DFT results

Q: What does r2SCAN give for CaGaSiH (P3m1) (-1.5% biaxial strain in the (0001) plane)?
A: The energy relative to the unstrained cell is 4.824 meV/atom and the mean in-plane stress, positive in tension is -3.135 GPa.

Q: What does PET-OMAD-S (machine-learned potential) give for AlInN2 (R3m, No. 160) (-1.6% biaxial strain in the (0001) plane)?
A: The energy relative to the unstrained cell is 6.785 meV/atom and the mean in-plane stress, positive in tension is -5.423 GPa.

Task: estimate the SevenNet-l3i5 (machine-learned potential) result for MgO (+1.5% shear strain between [001] and [110]).
Answer: energy relative to the unstrained cell 0.782 meV/atom and shear stress 1.737 GPa

Q: What does PBE give for rock-salt BaS (Fm-3m, No. 225) (+1.5% biaxial strain in the (111) plane, other dimensions held)?
A: The energy relative to the unstrained cell is 4.089 meV/atom and the mean in-plane stress, positive in tension is 1.360 GPa.

Task: estimate the PET-OMat-S (machine-learned potential) result for fluorite-type NbH2 (+1.2% uniaxial strain along [001]).
Answer: energy relative to the unstrained cell 0.488 meV/atom and uniaxial stress, positive in tension 1.827 GPa

Q: What does PBEsol give for La2O2Te (I4/mmm, No. 139) (+3% biaxial strain in the (001) plane)?
A: The energy relative to the unstrained cell is 18.28 meV/atom and the mean in-plane stress, positive in tension is 4.432 GPa.

Q: What does PET-OMAD-S (machine-learned potential) give for zinc-blende ZnS (F-43m) (+2% biaxial strain in the (001) plane, other dimensions held)?
A: The energy relative to the unstrained cell is 7.569 meV/atom and the mean in-plane stress, positive in tension is 3.027 GPa.

Task: estimate the PBE result for GeSi3 (P3m1, No. 156) (-3% biaxial strain in the (0001) plane).
Answer: energy relative to the unstrained cell 26.05 meV/atom and mean in-plane stress, positive in tension -6.833 GPa